Simulation summary

r²SCAN+rVV10 predicts that InPSSi [R3m, No. 160] has a density ρ of 3.67 g/cm3, an energy above the lowest-energy combination of other phases of 111 meV/atom and a cohesive energy (E_coh) of 3.87 eV/atom.
r²SCAN+rVV10 gives Cl6HfPb [P4_2/m, No. 84] a density ρ of 4.43 g/cm3, an energy above the lowest-energy combination of other phases of -10 meV/atom and a cohesive energy (E_coh) of 4.11 eV/atom.
DFT-r2SCAN gives Al6Ba3O16Si2 [P1, No. 1] a density ρ of 3.60 g/cm3, an energy above the lowest-energy combination of other phases of 40 meV/atom and a cohesive energy (E_coh) of 6.31 eV/atom.
r²SCAN+rVV10 gives AsRhS [P2_13, No. 198] a density ρ of 7.18 g/cm3, an energy above the lowest-energy combination of other phases of 7 meV/atom and a cohesive energy (E_coh) of 4.75 eV/atom. In experiments on AsRhS (pyrite type, Pa-3), the density is 7.22 g/cm³ (298 K, X-ray density).
DFT-r2SCAN predicts that Al2BeO10Si3 [P-1, No. 2] has a density ρ of 3.68 g/cm3 and a cohesive energy (E_coh) of 6.31 eV/atom.
DFT-r2SCAN gives Sc4Tc2AlSi [P4/mmm] a density ρ of 5.13 g/cm3, an energy above the lowest-energy combination of other phases of 99 meV/atom, a cohesive energy (E_coh) of 5.06 eV/atom and a DOS at the Fermi level of 0.44 per eV per atom.
DFT-r2SCAN predicts that MnNi8Y3 [R3m, No. 160] has a density ρ of 7.63 g/cm3, an energy above the lowest-energy combination of other phases of 14 meV/atom, a cohesive energy (E_coh) of 4.73 eV/atom and a DOS at the Fermi level of 0.58 per eV per atom.
r²SCAN+rVV10 predicts that GePtTe [Pca2_1, No. 29] has a density ρ of 10.61 g/cm3, an energy above the lowest-energy combination of other phases of 9 meV/atom and a cohesive energy (E_coh) of 4.73 eV/atom.
DFT-r2SCAN gives Ga3In2NO6 [P3m1, No. 156] a density ρ of 6.60 g/cm3, an energy above the lowest-energy combination of other phases of 14 meV/atom and a cohesive energy (E_coh) of 4.67 eV/atom.
DFT-r2SCAN predicts that La3Si8Th [P6/mmm, No. 191] has a density ρ of 5.66 g/cm3, a cohesive energy (E_coh) of 5.24 eV/atom and a DOS at the Fermi level of 0.646 per eV per atom.
r²SCAN+rVV10 predicts that K3Cu2SiAs3 [P-62m] has a density ρ of 3.77 g/cm3, a cohesive energy (E_coh) of 3.21 eV/atom and a DOS at the Fermi level of 0.105 per eV per atom.
DFT-r2SCAN predicts that B2NbTc [Amm2, No. 38] has a density ρ of 8.36 g/cm3, an energy above the lowest-energy combination of other phases of 51 meV/atom, a cohesive energy (E_coh) of 6.84 eV/atom and a DOS at the Fermi level of 0.45 per eV per atom.
DFT-r2SCAN predicts that B8LiMg2Sc [P6/mmm, No. 191] has a density ρ of 2.72 g/cm3, a cohesive energy (E_coh) of 5.19 eV/atom and a DOS at the Fermi level of 0.203 per eV per atom.
DFT-r2SCAN predicts that O6Sb2W [Cmce, No. 64] (without spin polarization) has a density ρ of 6.76 g/cm3 and a cohesive energy (E_coh) of 5.13 eV/atom. Experiment gives O6Sb2W (tungstibite, P21212) a density of 6.9 g/cm³ (single crystal).
r²SCAN+rVV10 predicts that O3PTl [Pnma, No. 62] has a density ρ of 5.91 g/cm3, an energy above the lowest-energy combination of other phases of 14 meV/atom and a cohesive energy (E_coh) of 4.89 eV/atom.
DFT-r2SCAN predicts that V2Mn3Ge3 [P63/mcm] has a density ρ of 6.91 g/cm3, an energy above the lowest-energy combination of other phases of -15 meV/atom, a cohesive energy (E_coh) of 4.13 eV/atom and a DOS at the Fermi level of 0.53 per eV per atom.
DFT-r2SCAN gives Ag2O3Pd [P6_3cm, No. 185] a density ρ of 7.63 g/cm3, an energy above the lowest-energy combination of other phases of 28 meV/atom and a cohesive energy (E_coh) of 3.36 eV/atom.
DFT-r2SCAN predicts that Al3O8Re [Cmmm, No. 65] has a density ρ of 5.77 g/cm3, an energy above the lowest-energy combination of other phases of 76 meV/atom and a cohesive energy (E_coh) of 6.05 eV/atom.
DFT-r2SCAN predicts that La3Au3As4 [I-43d] has a density ρ of 9.13 g/cm3, an energy above the lowest-energy combination of other phases of 54 meV/atom and a cohesive energy (E_coh) of 4.41 eV/atom.
r²SCAN+rVV10 predicts that Ag2AlGaSe4 [I-4, No. 82] has a density ρ of 5.35 g/cm3, an energy above the lowest-energy combination of other phases of 1 meV/atom and a cohesive energy (E_coh) of 3.60 eV/atom.
r²SCAN+rVV10 gives As2O2Se [P1, No. 1] a density ρ of 4.32 g/cm3, an energy above the lowest-energy combination of other phases of 17 meV/atom and a cohesive energy (E_coh) of 3.80 eV/atom.
r²SCAN+rVV10 predicts that AlBr3H2S [Pmn2_1, No. 31] has a density ρ of 2.95 g/cm3 and a cohesive energy (E_coh) of 3.09 eV/atom. In experiments on AlBr3H2S (P-3m1), the density is 2.81 g/cm³ (X-ray density).
SCAN predicts that layered perovskite La2O7Ti2 [P2_1, No. 4] has a density ρ of 5.79 g/cm3. When La2O7Ti2 (P21) is measured, the density is 5.78 g/cm³ (monoclinic layered perovskite, theoretical density from unit cell).
DFT-r2SCAN gives marcasite-type OsP2 [Pnnm] a density ρ of 9.44 g/cm3, an energy above the lowest-energy combination of other phases of -129 meV/atom and a cohesive energy (E_coh) of 5.57 eV/atom. When OsP2 (Pnnm) is measured, the density is 9.531 g/cm³ (300 K).